r²SCAN+rVV10 predicts that Ag2HgSiTe4 (space group I-42m) has an average Bader charge of Ag of 0.13 e, an average Bader charge of Hg of 0.20 e, an average Bader charge of Si of 0.89 e and an average Bader charge of Te of -0.34 e.
r2SCAN predicts that indium sulfide (space group C2/m, No. 12) has an average Bader charge of In of 1.44 e and an average Bader charge of S of -0.96 e.
r2SCAN predicts that Pd4CuInP (space group P4/mmm) has an average Bader charge of Pd of -0.20 e, an average Bader charge of Cu of 0.08 e, an average Bader charge of In of 0.71 e and an average Bader charge of P of 0.01 e.
r²SCAN+rVV10 predicts that PtSbSe4 (space group C2/m, No. 12) has an average Bader charge of Pt of 0.18 e, an average Bader charge of Sb of 1.09 e and an average Bader charge of Se of -0.32 e.
r²SCAN+rVV10 gives InBi2Se4 (space group R-3m, No. 166) an average Bader charge of Bi of 1.04 e, an average Bader charge of In of 0.97 e and an average Bader charge of Se of -0.76 e.
r²SCAN+rVV10 gives C7H17CoF3N5O6S (space group P21) an average Bader charge of Co of 1.32 e, an average Bader charge of C of 0.90 e, an average Bader charge of O of -1.32 e, an average Bader charge of N of -1.13 e, an average Bader charge of H of 0.26 e and an average Bader charge of S of 3.51 e.
r2SCAN gives Cu6IO8Br (space group Fm-3m) an average Bader charge of Cu of 1.16 e, an average Bader charge of I of 2.33 e, an average Bader charge of Br of -0.71 e and an average Bader charge of O of -1.07 e.
r2SCAN gives Zn2IrZr3 (space group P-3m1, No. 164) an average Bader charge of Zr of 1.38 e, an average Bader charge of Ir of -2.40 e and an average Bader charge of Zn of -0.87 e.
r²SCAN+rVV10 gives LiFr2AsS4 (space group Cmc2_1, No. 36) an average Bader charge of Fr of 0.83 e, an average Bader charge of Li of 0.89 e, an average Bader charge of As of 1.23 e and an average Bader charge of S of -0.95 e.
r2SCAN predicts that InGa2AlS6 (space group C2/c) has an average Bader charge of In of 1.50 e, an average Bader charge of Ga of 1.36 e, an average Bader charge of Al of 2.35 e and an average Bader charge of S of -1.09 e.
r2SCAN predicts that Au2Sc3La (space group Pmc2_1, No. 26) has an average Bader charge of La of 1.19 e, an average Bader charge of Sc of 1.45 e and an average Bader charge of Au of -2.78 e.
r2SCAN gives Hf2TiB2 (space group Immm) an average Bader charge of Hf of 1.25 e, an average Bader charge of Ti of 0.86 e and an average Bader charge of B of -1.68 e.
r2SCAN predicts that Ag6BaP2 (space group P4/mmm, No. 123) has an average Bader charge of Ba of 1.39 e, an average Bader charge of Ag of 0.03 e and an average Bader charge of P of -0.78 e.
r2SCAN predicts that RhNi2Fe (space group I4/mmm, No. 139) has an average Bader charge of Fe of 0.60 e, an average Bader charge of Ni of -0.05 e and an average Bader charge of Rh of -0.50 e.
r2SCAN gives TaSr5N5 (space group Pbcm, No. 57) an average Bader charge of Sr of 1.43 e, an average Bader charge of Ta of 2.26 e and an average Bader charge of N of -1.88 e.
r²SCAN+rVV10 predicts that C5H5AgN2O2 (space group P2_1/c, No. 14) has an average Bader charge of Ag of 0.63 e, an average Bader charge of C of 0.78 e, an average Bader charge of O of -1.25 e, an average Bader charge of N of -1.32 e and an average Bader charge of H of 0.12 e.